[DFT-LDA] Ga₃Al₂P₄Sb(112̄0) slab in R3m, slab thickness = 7.9 Å: electron affinity = 4.33 eV
[HSE06 hybrid DFT] W2SeTe3 in P21/m, sheet, 1 layer (remark: doubtful): electron affinity = 3.66 eV
[HSEsol] Hg₅Se₃Te₂(1 0 0) slab in Imm2, slab thickness = 8.9 Å (remark: doubtful: the cells may differ in a second way, such as a distortion that only some of them made, so their differences needn't come from the stated change): electron affinity = 4.40 eV
[r2SCAN+D3(BJ)] CaZrO₃(0 1 0) slab in Cmcm, slab thickness = 20.7 Å: electron affinity = 0.99 eV
[r2SCAN+D4] CBiO₃, two-dimensional crystal: electron affinity = 2.77 eV
[r2SCAN meta-GGA] In₂B₂As₃Sb(0 1 0) slab in Cm, slab thickness = 9.3 Å: electron affinity = 4.31 eV
[HLE16] Rb₂NiH₄, (100) surface slab, thickness: approx. 9 Å, indexing: ordered cell, substitution: Cl for outermost H: electron affinity = 5.04 eV
[HSEsol] SnP₂O₆F₂ in P3̄, two-dimensional crystal, 2 monolayers: electron affinity = 3.29 eV
[optB88-vdW] In5P3As2 in C2, (100) surface, 14.1 Å film: electron affinity = 3.69 eV
[vdW-DF3-opt2] Ga₄AlN₃P₂(1 0 0) slab in C2, slab thickness = 7.7 Å (remark: doubtful: the cells may differ in a second way, such as a distortion that only some of them made, so their differences needn't come from the stated change): electron affinity = 4.95 eV
[mTASK] Pb₅S₂SeTe₂(0 1 0) slab in Imm2, slab thickness = 12.4 Å: electron affinity = 2.15 eV
[r2SCAN+D3(BJ)-ATM] KSrRhH₆(1 1 0) slab in F4̄3m, slab thickness = 8.1 Å: electron affinity = 1.92 eV
[DFT (PBEsol)] MgSnGe2O6 in C2/c, (001) surface, 5.4 Å film: electron affinity = 3.02 eV
[DFT-LDA] In₂O₃(0 0 1) slab in C2/m, slab thickness = 19.8 Å: electron affinity = 6.13 eV [experimental value: In2O3 (Ia-3): electron affinity 4.5 eV]
[HISS] Lu₂S₂Te(0 1 0) slab in Immm, slab thickness = 10.4 Å: electron affinity = 3.18 eV
[HSE06 hybrid DFT] YTaN2O in Pnma, (100) surface, 8.5 Å film: electron affinity = 3.27 eV
[WC] LaCuO3 in Pbcm, (010) surface, 19.0 Å film: electron affinity = 4.17 eV
[HSE12] TlI₃(0 0 1) slab in Pnma, slab thickness = 4.8 Å: electron affinity = 3.78 eV
[r2SCAN meta-GGA] Sc₂Se₃(0 0 1) slab in Fddd, slab thickness = 17.1 Å: electron affinity = 4.31 eV
[HISS] Ag2HfCl6, sheet: electron affinity = 3.63 eV
[DFT (PBEsol)] BaIn2Te4 in P4/nbm, (101) surface, 8.1 Å film: electron affinity = 4.14 eV
[HSE12] Pb2SeTe in P4/nmm, (100) surface, 8.9 Å film: electron affinity = 3.48 eV
[HSE06 hybrid DFT] Pb₅SSe₃Te(0 1 0) slab in Cm, slab thickness = 6.5 Å: electron affinity = 3.76 eV
[r2SCAN meta-GGA] BaCuAs(0 0 1) slab in P2₁3, slab thickness = 16.5 Å: electron affinity = 1.86 eV
[optPBE-vdW] TlCdSb, (010) surface slab, ~10 Å thick: electron affinity = 3.96 eV
[HSE06 hybrid DFT] RbBS₂, (112̄0) surface slab, thickness ≈ 8 Å, Cs substituted for the outermost Rb: electron affinity = 0.85 eV
[r2SCAN meta-GGA] CsF₂(0 0 1) slab in I4/mmm, slab thickness = 14.2 Å: electron affinity = 6.79 eV
[DFT-LDA] KLiCu2Cl4 in I222, (001) surface, 16.0 Å film: electron affinity = 3.24 eV
[r2SCAN meta-GGA] YAgSe₂(1 0 0) slab in P4̄2₁m, slab thickness = 13.2 Å: electron affinity = 4.37 eV
[HSE12s] InS, two-dimensional crystal: electron affinity = 4.28 eV
[DFT (PBEsol)] Si₂CGe(0 1 0) slab in Cm, slab thickness = 8.3 Å: electron affinity = 4.44 eV
[optB88-vdW] Hf₂SSe₃ in Pmn2₁, two-dimensional crystal, 3 monolayers (remark: doubtful): electron affinity = 5.21 eV